Calculated properties

orthorhombic Au6Ag2Ge(010) surface (#65), 7.0 Å film; r²SCAN; DOS near E_F (about ±0.2 eV): 0.356 states/eV per atom
A15 molybdenum(001) surface, 8.1 Å film; r²SCAN (remark: doubtful); DOS near E_F (about ±0.2 eV): 0.836 states/eV per atom
orthorhombic EuIrSn2(001) surface (#63), 11.2 Å film; HISS; DOS near E_F (about ±0.2 eV): 0.391 states/eV per atom; spin polarization near the Fermi level: 9.60 %; highest spin moment of any atom: 6.958 μ_B
PtNb2S4Se2 (C2/m), sheet, 1 layer; GGA-PBEsol; DOS near E_F (about ±0.2 eV): 0.189 states/eV per atom
tetragonal Fe2PtPdNi2(110) surface (#123), 5.6 Å film; r2SCAN+rVV10; DOS near E_F (about ±0.2 eV): 0.835 states/eV per atom; highest spin moment of any atom: 3.346 μ_B
orthorhombic Mo2RhNi(110) surface (#47), 8.8 Å film; GGA-PBEsol; DOS near E_F (about ±0.2 eV): 0.971 states/eV per atom
hexagonal CoAl3 (#194); LDA; DOS near E_F (about ±0.2 eV): 0.201 states/eV per atom
tetragonal Ag2Cu7(110) surface (#139), 5.8 Å film; r2SCAN+SOC; DOS near E_F (about ±0.2 eV): 0.280 states/eV per atom
monoclinic GaAlAsSb(010) surface (#8), 13.3 Å film; r²SCAN; DOS near E_F (about ±0.2 eV): 0.313 states/eV per atom
HfTi2Sb (Cmcm), (010) surface, 10.0 Å film; GGA-PBEsol; DOS near E_F (about ±0.2 eV): 1.155 states/eV per atom
cubic Sc2RuCo(110) surface (#225), 6.6 Å film; HSE12s; DOS near E_F (about ±0.2 eV): 0.674 states/eV per atom
trigonal CoCuIn3(11-20) surface (#156), 6.6 Å film; GGA-PBEsol (remark: doubtful); DOS near E_F (about ±0.2 eV): 0.629 states/eV per atom
rhombohedral Pd3AuSn2Sb6(0001) surface (#148), 7.5 Å film; r2SCAN+SOC; DOS near E_F (about ±0.2 eV): 0.474 states/eV per atom
cubic NiCuAl2(110) surface (#225), 8.2 Å film; GGA-PBEsol (remark: doubtful); DOS near E_F (about ±0.2 eV): 0.369 states/eV per atom
Sc2FeCo3, (10-10) surface slab, about 8 Å thick (on the ordered crystal's own axes); r²SCAN; DOS near E_F (about ±0.2 eV): 0.764 states/eV per atom; spin polarization near the Fermi level: -35.76 %; highest spin moment of any atom: 2.713 μ_B
hexagonal BaSi2 (barium disilicide) (#191), (10-11) facet, 17.3 Å film; r²SCAN; DOS near E_F (about ±0.2 eV): 0.338 states/eV per atom
orthorhombic TiAl2(010) surface (#59), 7.5 Å film; GGA-PBEsol; DOS near E_F (about ±0.2 eV): 0.797 states/eV per atom
monoclinic Sr2Ir2Si(100) surface (#15), 9.6 Å film; LDA; DOS near E_F (about ±0.2 eV): 0.753 states/eV per atom
Ir2Ni3 (R-3m), (10-11) surface, 6.8 Å film; GGA-PBEsol; DOS near E_F (about ±0.2 eV): 1.786 states/eV per atom; spin polarization near the Fermi level: -23.90 %; highest spin moment of any atom: 0.609 μ_B
Mo2GaC, (10-10) surface slab, about 8 Å thick; vdW-DF3-opt1; DOS near E_F (about ±0.2 eV): 0.828 states/eV per atom
NaCl-type cerium monoxide(001) surface, 7.4 Å film; GGA-PBEsol; DOS near E_F (about ±0.2 eV): 2.952 states/eV per atom
rhombohedral SrMgPd4Sn2 (#166); HSE; DOS near E_F (about ±0.2 eV): 0.375 states/eV per atom
tetragonal Ti2Te(110) surface (#139), 12.3 Å film; GGA-PBEsol; DOS near E_F (about ±0.2 eV): 1.254 states/eV per atom
tetragonal Pd2Au2Bi (#127); MVS; DOS near E_F (about ±0.2 eV): 0.445 states/eV per atom